DFT results

formula & system & functional & workfunction [eV] \\
\hline
BiSbSeTe2 & neutral Bi-on-Se antisite in a sheet, 20-atom cell & DFT-PBE & 4.96 \\
indium & slab cut parallel to the (001) plane, about 7 Å thick, with antimony in place of the outermost indium & DFT-PBE & 4.56 \\